Within revPBE, a 2D slab of Ti₂S₃Se (uniaxial ε = -2% along the shortest lattice translation) is found to have an ionisation energy of 5.84 eV. Within DFT (LDA), a 2D slab of SnSeTe (under an in-plane biaxial strain of +2.4%) is found to have a theoretical energy band gap of 0.00 eV. HfNbWC3 (space group P3m1) (on the lattice of TaNbWC3) was studied in DFT-PBEsol, where its D(E) averaged from about 0.2 eV below to about 0.2 eV above E_F equals 0.333 states/eV per atom. Within SevenNet-0 (machine-learned potential), monoclinic CoSb2 (space group P21/c) (+2.4% uniaxial strain along [100]) is found to have an atomic volume of 20.6 Å³/atom. Within vdW-DF2, rock-salt HfC (space group Fm-3m) (+3.38% shear strain between [001] and [110]) (remark: without LO-TO splitting) is found to have a maximum zone-center phonon frequency (no LO-TO splitting) of 392 cm⁻¹. Ta₄CN₃ (space group P3̄m1, no. 164) was studied in DFT (LDA), where its D(E) averaged from about 0.2 eV below to about 0.2 eV above E_F equals 0.310 states/eV per atom. Within DFT-PBEsol, TaVS₅ (space group I4mm, no. 107) is found to have an atomic volume of 30.9 Å³/atom. Within DFT-PBE, MnZn₂S₃ (space group I4̄m2, no. 119) is found to have a largest local magnetic moment (spin contribution) of 4.421 Bohr magnetons.